Calculated properties

Compound  Space group  Case  Method  Remark  Result
HfZr3O8  P-4m2, #115  shear strain of +4.5% between the [001] and [110] directions  DFT (PBEsol)  -  nearest-neighbor distance averaged over all atoms 2.067 Å; minimum first-shell distance around O 2.057 Å; longest O–X distance (X = first-shell neighbor) 2.075 Å
FeCoTe2  Imm2  +2.4% biaxial strain in the (001) plane, other dimensions held  DFT (PBEsol)  -  nearest-neighbor distance averaged over all atoms 2.551 Å; minimum first-shell distance around Te 2.573 Å; longest Te–X distance (X = first-shell neighbor) 2.695 Å
BaBi2Te4  -  nanosheet, in the PbBi2Te4 lattice  DFT (PBEsol)  -  nearest-neighbor distance averaged over all atoms 3.150 Å; z_max − z_min of the atomic positions 11.91 Å; average Ba-site bond length (6 nearest neighbors) 3.392 Å
InTe  -  nanosheet, in the InSe lattice  DFT (PBEsol)  -  nearest-neighbor distance averaged over all atoms 2.775 Å; z_max − z_min of the atomic positions 3.900 Å; average Te-site bond length (3 nearest neighbors) 2.837 Å
Al2PAs  R3m, #160  shear strain of +3.6% between the [0001] and [1-100] directions  DFT (PBEsol)  -  nearest-neighbor distance averaged over all atoms 2.390 Å; minimum first-shell distance around P 2.371 Å; longest P–X distance (X = first-shell neighbor) 2.407 Å
MoReTe4  -  nanosheet  DFT (PBE)  -  nearest-neighbor distance averaged over all atoms 2.718 Å; z_max − z_min of the atomic positions 4.069 Å; cell parameter a 3.422 Å; lattice constant b 6.289 Å; average Te-site bond length (3 nearest neighbors) 2.762 Å
CaTiO3  P4mm  on the lattice of PbTiO3  DFT (LDA)  -  nearest-neighbor distance averaged over all atoms 1.975 Å; average Ca-site bond length (8 nearest neighbors) 2.587 Å
ZnSe  P63mc, #186  in the ZnS lattice  DFT (PBEsol)  -  nearest-neighbor distance averaged over all atoms 2.318 Å; average Se-site bond length (4 nearest neighbors) 2.319 Å
HgZnCl4  -  nanosheet, in the HgZnBr4 lattice  DFT (PBEsol)  -  nearest-neighbor distance averaged over all atoms 2.523 Å; z_max − z_min of the atomic positions 2.660 Å; average Cl-site bond length (3 nearest neighbors) 2.606 Å
hcp Co  -  +2.4% biaxial strain in (0001), no Poisson relaxation  DFT (PBEsol)  -  nearest-neighbor distance averaged over all atoms 2.455 Å; minimum first-shell distance around Co 2.455 Å; longest Co–X distance (X = first-shell neighbor) 2.513 Å
BaFCl  P4/nmm  +2.25% biaxial strain in the (001) plane, other dimensions held  DFT (PBEsol)  -  nearest-neighbor distance averaged over all atoms 2.834 Å; minimum first-shell distance around Ba 2.650 Å; longest Ba–X distance (X = first-shell neighbor) 2.650 Å
In5PAs4  R3m, #160  shear strain of +3.38% between the [11-20] and [1-100] directions  DFT (PBEsol)  -  nearest-neighbor distance averaged over all atoms 2.600 Å; minimum first-shell distance around As 2.616 Å; longest As–X distance (X = first-shell neighbor) 2.639 Å
Sb2SeTe2  -  nanosheet, biaxial in-plane strain ε = +1.5%  DFT (PBEsol)  -  nearest-neighbor distance averaged over all atoms 2.949 Å; z_max − z_min of the atomic positions 7.113 Å; minimum first-shell distance around Se 2.816 Å; longest Se–X distance (X = first-shell neighbor) 2.816 Å
HfZr2O6  C2, #5  in the HfTi2O6 lattice  DFT (PBEsol)  -  nearest-neighbor distance averaged over all atoms 1.944 Å; average Zr-site bond length (4 nearest neighbors) 1.955 Å
TaNbO5  P21/m, #11  shear strain of +3.38% between the [100] and [010] directions  DFT (PBEsol)  -  nearest-neighbor distance averaged over all atoms 1.887 Å; minimum first-shell distance around Ta 1.874 Å; longest Ta–X distance (X = first-shell neighbor) 2.193 Å
ScInGaN3  Cm, #8  +1.6% biaxial strain in (100), no Poisson relaxation  DFT (PBEsol)  -  nearest-neighbor distance averaged over all atoms 2.045 Å; minimum first-shell distance around Ga 1.956 Å; longest Ga–X distance (X = first-shell neighbor) 2.052 Å
Al7P3As4  C2, #5  +2% biaxial strain in (001), no Poisson relaxation  DFT (PBE)  -  nearest-neighbor distance averaged over all atoms 2.444 Å; minimum first-shell distance around As 2.496 Å; longest As–X distance (X = first-shell neighbor) 2.519 Å
WCrO6  P4/nmm, #129  in the WMoO6 lattice  DFT (PBE)  doubtful  nearest-neighbor distance averaged over all atoms 1.753 Å; average Cr-site bond length (5 nearest neighbors) 1.792 Å
Bi2Te3  -  nanosheet, biaxial in-plane strain ε = +2.25%  DFT (PBE)  -  nearest-neighbor distance averaged over all atoms 3.140 Å; z_max − z_min of the atomic positions 7.395 Å; minimum first-shell distance around Bi 3.100 Å; longest Bi–X distance (X = first-shell neighbor) 3.300 Å
Al2TaNbO8  Cm, #8  +3.6% biaxial strain in (001), no Poisson relaxation  DFT (PBEsol)  -  nearest-neighbor distance averaged over all atoms 1.891 Å; minimum first-shell distance around Ta 1.821 Å; longest Ta–X distance (X = first-shell neighbor) 2.259 Å
HfTiN2  Pmmn, #59  in the HfZrN2 lattice  DFT (PBE)  -  nearest-neighbor distance averaged over all atoms 2.276 Å; average Ti-site bond length (6 nearest neighbors) 2.274 Å
AlCu  Pmmn, #59  +3.6% biaxial strain in (010), no Poisson relaxation  DFT (PBE)  -  nearest-neighbor distance averaged over all atoms 2.617 Å; minimum first-shell distance around Al 2.617 Å; longest Al–X distance (X = first-shell neighbor) 2.980 Å
Zr3Co2Ni2Si5  Pmm2, #25  in the Ti3Co2Ni2Si5 lattice  DFT (PBE)  -  nearest-neighbor distance averaged over all atoms 2.350 Å; average Zr-site bond length (10 nearest neighbors) 2.656 Å
CdZnSe2  P3m1, #156  in the CdZnS2 lattice  DFT (PBEsol)  -  nearest-neighbor distance averaged over all atoms 2.400 Å; average Se-site bond length (4 nearest neighbors) 2.430 Å
HfTiSi2O8  I-4m2  +2.4% biaxial strain in the (001) plane, other dimensions held  DFT (PBE)  -  nearest-neighbor distance averaged over all atoms 1.732 Å; minimum first-shell distance around Hf 2.153 Å; longest Hf–X distance (X = first-shell neighbor) 2.260 Å
Pb2ZrTiO6  Pmm2, #25  uniaxial strain ∥ [001]: +2%, transverse dimensions constant  DFT (PBE)  -  nearest-neighbor distance averaged over all atoms 2.043 Å; minimum first-shell distance around Pb 2.485 Å; longest Pb–X distance (X = first-shell neighbor) 2.552 Å
In6S2Se3Te4  Cm, #8  in the Sb6S2Se3Te4 lattice  PBE+D3(BJ)  -  nearest-neighbor distance averaged over all atoms 2.666 Å; average In-site bond length (6 nearest neighbors) 2.921 Å
Zn3CdSn2O8  Pm  -3.6% uniaxial strain along [001], other dimensions held  DFT (PBEsol)  -  nearest-neighbor distance averaged over all atoms 1.976 Å; minimum first-shell distance around Cd 2.058 Å; longest Cd–X distance (X = first-shell neighbor) 2.290 Å
β-BiI  -  uniaxial strain ∥ [100]: +3%, transverse dimensions constant  PBE+D3(BJ)  -  nearest-neighbor distance averaged over all atoms 3.094 Å; minimum first-shell distance around Bi 3.043 Å; longest Bi–X distance (X = first-shell neighbor) 3.135 Å
MgZn2O3  Imm2, #44  +1.6% biaxial strain in (001), no Poisson relaxation  DFT (PBEsol)  -  nearest-neighbor distance averaged over all atoms 1.989 Å; minimum first-shell distance around Mg 1.984 Å; longest Mg–X distance (X = first-shell neighbor) 1.994 Å
Mg2CeLa  Fm-3m, #225  +1% biaxial strain in (001), no Poisson relaxation  DFT (PBEsol)  -  nearest-neighbor distance averaged over all atoms 3.355 Å; minimum first-shell distance around Mg 3.355 Å; longest Mg–X distance (X = first-shell neighbor) 3.355 Å
InAl5  P2/m  +2.4% uniaxial strain along [001], other dimensions held  DFT (PBE)  -  nearest-neighbor distance averaged over all atoms 2.884 Å; minimum first-shell distance around In 2.968 Å; longest In–X distance (X = first-shell neighbor) 3.123 Å